First-principles data

| compound | symmetry | system | functional | remark | result |
|---|---|---|---|---|---|
| AgIr | P4/mmm | 1 + 1 superlattice | GGA-PBE | - | crystal density 15.50 g cm⁻³; average nearest-neighbor distance ⟨dNN⟩ 2.693 Å; cell length a 2.693 Å; cell length c 4.434 Å; mean bond length at the Ir site for 12-fold coordination 2.846 Å; mean bond length at the Ag site for 12-fold coordination 2.846 Å |
| Ge2SbScSe5 | - | isolated sheet, bilayer, 0° twist, Se atop Sb | rev-vdW-DF2 | - | cell length a 3.966 Å; average nearest-neighbor distance ⟨dNN⟩ 2.759 Å; thickness d from the bottommost to the topmost atom 29.28 Å; centre-to-centre interlayer spacing 16.16 Å |
| GaSe | - | sheet | HSE06 | - | conduction band minimum below the vacuum level 3.30 eV |
| orthorhombic RbAuTe | Pmma, no. 51 | - | GGA-PBEsol | doubtful | directionally averaged hole effective mass (harmonic mean) 0.291 m0 |
| trigonal RuIrCo | P3m1, no. 156 | - | LDA | - | cell length a 2.629 Å; cell length c 6.266 Å; crystal density 15.59 g cm⁻³; average nearest-neighbor distance ⟨dNN⟩ 2.527 Å; mean bond length at the Ru site for 12-fold coordination 2.609 Å |
| Al2TeSe | - | isolated sheet, 180°-twisted bilayer, Se-on-Te stacking | PBEsol+D3(BJ) | doubtful | ionization potential 5.09 eV |
| Ge2P2Te | - | isolated sheet, parallel bilayer, P-on-P stacking | PBE+D3(BJ) | - | mean density of states in a window of roughly ±0.2 eV centred on EF 0.265 states/eV per atom; interlayer binding energy Eb of the two sheets 1.101 J m-2 |
| tetragonal RbKNb2O6 | P4mm, no. 99 | SL with (m, n) = (1, 1) | MACE-MPA-0 (machine-learned potential) | - | bulk modulus 42 GPa |